Calculated properties

Q: What does HSE06 on r2SCAN geometries give for an O atom (bonded to 2 In and 1 Ga; 3.27 Å from the defect) at an O vacancy (charge +2; the missing O was bonded to 3 In and 1 Zn; nearest metals Zn at 1.9 Å, In at 1.9 Å, In at 2.6 Å, In at 2.9 Å and In at 3.0 Å) in amorphous In-Ga-Zn oxide (In:Ga:Zn = 3:1:2) (remark: such values missed their lab check; a learned potential made the glass)?
A: The quadrupole coupling C_Q of ¹⁷O is 3.90 MHz.

Q: What does r2SCAN give for an O atom (bonded to 3 In and 1 Zn; 3.60 Å from the defect) at interstitial H (charge -1; as H on metal; nearest metals Zn at 1.6 Å, Zn at 1.7 Å, In at 2.9 Å, In at 3.1 Å and Zn at 3.3 Å) in non-crystalline In–Ga–Zn oxide with [In]:[Ga]:[Zn] = 2:1:3 (remark: such values missed their lab check; a learned potential made the glass; usually not the lowest form at this charge)?
A: The quadrupole coupling C_Q of ¹⁷O is 3.21 MHz and the field-gradient asymmetry η is 0.36.

Q: What does HSE06 on r2SCAN geometries give for an O atom (bonded to 4 In at 2.19 to 2.38 Å) in non-crystalline In-Ga oxide of metal composition In:Ga = 1:1 (pristine structure from quench run 3) (remark: such values missed their lab check; a learned potential made the glass)?
A: The quadrupole coupling C_Q of ¹⁷O is -1.57 MHz.

Q: What does LAK on r2SCAN geometries give for an O atom (bonded to 1 In, 1 Ga and 1 Zn at 1.82 to 2.09 Å) in non-crystalline In–Ga–Zn oxide with [In]:[Ga]:[Zn] = 4:2:3 (pristine structure from quench run 4) (remark: such values missed their lab check; a learned potential made the glass)?
A: The quadrupole coupling C_Q of ¹⁷O is 5.15 MHz.